First-principles data

Formula, System, Theory, Remark, Isotropic hyperfine coupling constant of ⁶⁷Zn [MHz], ⁶⁷Zn anisotropic hyperfine constant b (A∥ = a + 2b) [MHz]
ZnO, "vacant Zn site complexed with a H interstitial (Va_{Zn}–Hᵢ), charge 0, spin 1/2, about C1 symmetry, nucleus: Zn with 4 O at 1.94 to 2.00 Å, 2.0 Å from the atom with the most spin, the higher in isotropic coupling's size of 2 such", DD-PBE0 on HSE06 geometries, the isotropic part lacks core polarization, -19.8, -2.02